DFT-r2SCAN run on silicon impurity diffusion along the Σ7 [-111](321) STGB of FCC iridium (remark: this method missed its lab check) finished: E_seg relative to the most stable bulk Ir site (negative = bound) = -0.91 eV